DFT results

With r²SCAN, we obtain for RuOF (P21/c, monoclinic) a ⟨ε_2^inter⟩ (800–2500 nm) of 18. With r²SCAN, we obtain for BiSnSbO6 (P-31c, trigonal) a mean atoms-in-molecules (AIM) charge on Bi of 2.11 e, a mean atoms-in-molecules (AIM) charge on Sn of 2.56 e, a mean atoms-in-molecules (AIM) charge on Sb of 3.04 e and a mean atoms-in-molecules (AIM) charge on O of -1.29 e. Calculations on Ag7Ga2 (P-31m, trigonal) with r²SCAN yield a C11 of 141 GPa, a C12 of 84.5 GPa, a C13 of 70.0 GPa, a C33 of 152 GPa, a C44 of 19.9 GPa and a C15 of 11.8 GPa. With r²SCAN, we obtain for hcp Dy (P63/mmc, hexagonal) a L* of 79, a CIELAB red-green coordinate a* of 1, a CIELAB b* of -1 and a C* of 1. Calculations on Ni14CuSn (Amm2, orthorhombic) with r²SCAN yield a closest Ni–Ni contact distance of 2.43 Å, a Ni–Cu nearest-neighbor distance of 2.49 Å and a Ni–Sn nearest-neighbor distance of 2.50 Å. Calculations on YSiB (P-6m2) with r²SCAN yield an electric field gradient (EFG) V_zz at yttrium nuclei of 3.35 ×10²¹ V/m², a η_Q(Y) of 0.00, an electric field gradient (EFG) V_zz at silicon nuclei of -0.89 ×10²¹ V/m², a η_Q(Si) of 0.00 and an electric field gradient (EFG) V_zz at boron nuclei of 0.00 ×10²¹ V/m². With r²SCAN, we obtain for Pd3Ga2S2 (R-3m, rhombohedral) a ⟨ε_2^inter⟩ (800–2500 nm) of 34. With r²SCAN, we obtain for Fe4P3 (C2/m, monoclinic) an incompressibility of 168 GPa. Calculations on Mg2Au9Zn3 (C222) with r²SCAN yield a real relative permittivity (n² − k²) at 633 nm of -20 and an ε_2 at 633 nm of 15. Calculations on linarite (PbCu(SO4)(OH)2) with r²SCAN+rVV10 yield a C11 of 88.1 GPa, a C12 of 25.5 GPa, a C13 of 30.5 GPa, a C22 of 112 GPa, a C23 of 35.7 GPa and a C33 of 90.9 GPa. With r²SCAN+U, we obtain for Ca3CeTi4O12 (Pm) a Ce local moment of 0.89 μ_B. Calculations on ScRuPtAl (F-43m) with r²SCAN yield an average QTAIM atomic volume of Sc of 9.0 Å³, an average QTAIM atomic volume of Ru of 20.6 Å³, an average QTAIM atomic volume of Pt of 24.3 Å³ and an average QTAIM atomic volume of Al of 6.4 Å³.